First-principles data

Task: estimate the hybrid DFT (HSE06) result for antisite Ga on the As sublattice (Ga_As) in GaAs (charge +1, spin 3/2, about Td symmetry, nucleus: As with 4 Ga at 2.44 to 2.47 Å, 4.03 Å from the atom with the most spin, mean of 12 alike) (remark: the ground state is unsure).
Answer: C_Q(⁷⁵As) 19.5 MHz, electric field gradient asymmetry parameter 0.21, N↑ − N↓ in the atom's Voronoi cell 0.058 electrons, s-projected spin magnetization within the atom's PAW sphere 0.002 electrons, N_p↑ − N_p↓ in the atom's PAW sphere 0.032 electrons and d contribution to the site's PAW-sphere spin magnetisation 0.001 electrons